We ran PBEsol on HSE06 geometries on an O vacancy with added Cl (charge +1; 0.6 Å into the orthorhombic Hf0.5Zr0.5O2 from the interface; nearest its centre are Cl at 0.0 Å, Zr at 2.4 Å and Hf at 2.5 Å) in a stack of o-Hf0.5Zr0.5O2(100) on a-SiO2 (remark: atoms' shifts narrowly missed their lab check; one small model of the interface; the alloy is an ordered stand-in) and found that its initial-state Zr 3d binding-energy shift caused by the defect (one atom 2.4 Å from the defect's centre) is 0.45 eV, its initial-state Hf 4f binding-energy shift caused by the defect (one atom 2.5 Å from the defect's centre) is 0.67 eV, its initial-state O 1s binding-energy shift caused by the defect (one atom 2.7 Å from the defect's centre, the lower in value of 2 sorts there) is 0.10 eV, its initial-state O 1s binding-energy shift caused by the defect (one atom 2.7 Å from the defect's centre, the higher in value of 2 sorts there) is 0.30 eV, its initial-state O 1s binding-energy shift caused by the defect (mean over 2 atoms 2.8 Å from the defect's centre) is 0.15 eV and its initial-state Si 2p binding-energy shift caused by the defect (one atom 2.8 Å from the defect's centre) is 0.35 eV.